Calculated properties

crystal	symmetry	system	method	remark	result
Cu4Co3Sc2	Fmmm, no. 69	-	DFT (LDA)	-	density of states within about 0.4 eV of the Fermi level 0.796 states/eV per atom; spin polarisation near the Fermi level -31.35 %; largest spin moment on one atom 1.061 μB
ZnMn6GeN2	P4/mmm, no. 123	neutral zinc on the germanium site (Zn_Ge), 40-atom cell	DFT-r2SCAN	-	density of states within about 0.4 eV of the Fermi level 0.493 states/eV per atom; spin polarisation near the Fermi level -52.53 %; net spin moment of the cell 82.22 μB; largest spin moment on one atom 3.285 μB
Sn2Rh	I4/mcm, no. 140	arsenic substitutional on tin (As_Sn), 1 in 16	N12	-	density of states within about 0.4 eV of the Fermi level 0.418 states/eV per atom
Pd2AuCu2	Cmcm	-	vdW-DF3-opt2	-	density of states within about 0.4 eV of the Fermi level 0.601 states/eV per atom
Al7Ag5	Pm, no. 6	-	DFT (LDA)	-	density of states within about 0.4 eV of the Fermi level 0.322 states/eV per atom
rocksalt ZrC	Fm-3m, no. 225	-	LAK	-	density of states within about 0.4 eV of the Fermi level 0.136 states/eV per atom
NiIr2La2	C2/m, no. 12	neutral missing iridium atom (V_Ir), 30-atom cell	DFT-PBEsol	-	density of states within about 0.4 eV of the Fermi level 0.710 states/eV per atom
Zr2Nb2Fe4As3P	Pm	-	DFT-r2SCAN	-	density of states within about 0.4 eV of the Fermi level 0.646 states/eV per atom; energy of mixing from ZrNbFe2P2 and ZrNbFe2As2 in the Pmn21 structure 4.332 meV/atom
NiCoYbSi2	F222, no. 22	-	AM05	doubtful	density of states within about 0.4 eV of the Fermi level 0.636 states/eV per atom
BaCa3Al8	Cm	In substituting for Al (site 2 of 4), 1 in 24	DFT-HSE06	-	density of states within about 0.4 eV of the Fermi level 0.432 states/eV per atom
Ag5Pb2O6	P-31m	Fe substituting for Ag (3-fold site), 1 in 10	DFT (LDA)	-	density of states within about 0.4 eV of the Fermi level 0.148 states/eV per atom; spin polarisation near the Fermi level -33.80 %; net spin moment of the cell 4.081 μB; largest spin moment on one atom 3.550 μB
NbW2Mo3	Cmmm	neutral Mo-on-W antisite, 36-atom cell	TM	-	density of states within about 0.4 eV of the Fermi level 0.481 states/eV per atom
MoTaN2	P2, no. 3	-	DFT (LDA)	-	density of states within about 0.4 eV of the Fermi level 0.386 states/eV per atom
W4Cr3CN6	P3m1, no. 156	vanadium substitutional on tungsten (site 3 of 4), 25% V	WC	-	density of states within about 0.4 eV of the Fermi level 0.578 states/eV per atom
YCuAl2	C2/m	neutral Cu vacancy (site 1 of 2), 36-atom cell	AM05	-	density of states within about 0.4 eV of the Fermi level 0.550 states/eV per atom
CrHfCN	P3m1	neutral C vacancy (site 2 of 3), 48-atom cell	MS-PBEl	-	density of states within about 0.4 eV of the Fermi level 0.231 states/eV per atom; spin polarisation near the Fermi level 19.57 %; net spin moment of the cell 31.99 μB; largest spin moment on one atom 2.707 μB
Al2AuTi	P4/mmm, no. 123	neutral missing aluminum atom (V_Al), 32-atom cell	DFT-r2SCAN	-	density of states within about 0.4 eV of the Fermi level 0.501 states/eV per atom
A15 Nb3Ge	-	scandium substitutional on germanium (Sc_Ge), 25% Sc	DFT-r2SCAN	-	density of states within about 0.4 eV of the Fermi level 0.856 states/eV per atom
CuPd5Se8	I-4m2, no. 119	neutral missing selenium atom (V_Se) (next to 4 Pd), 28-atom cell	DFT-HSE06	-	density of states within about 0.4 eV of the Fermi level 0.353 states/eV per atom
Hf5Ge3	P63/mcm	Ta substituting for Hf (15-fold site), 1 in 20	DFT-PBEsol	-	density of states within about 0.4 eV of the Fermi level 0.530 states/eV per atom
Ag3Au	Pnma, no. 62	-	DFT-r2SCAN	-	density of states within about 0.4 eV of the Fermi level 0.240 states/eV per atom
Al3Ta5	Fmmm, no. 69	-	DFT-r2SCAN	-	density of states within about 0.4 eV of the Fermi level 0.468 states/eV per atom
Sn2GeSi	P6_3mc, no. 186	bismuth substitutional on tin (Bi_Sn) (next to 1 Ge and 3 Sn), 1 in 16	DFT-r2SCAN	-	density of states within about 0.4 eV of the Fermi level 0.246 states/eV per atom
CuCa2O3	Immm, no. 71	-	HLE17	-	density of states within about 0.4 eV of the Fermi level 0.134 states/eV per atom